Computed values

1. hcp Ru (11-22)[1-100] symmetric tilt grain boundary containing Mn, replacing Ru at the most open boundary site, coverage of one solute atom per 0.95 nm²: r²SCAN (remark: this method missed its lab check) E$_{seg}$ vs. substitutional solute in bulk Ru (E$_{seg}$ < 0: segregation favored) -0.18 eV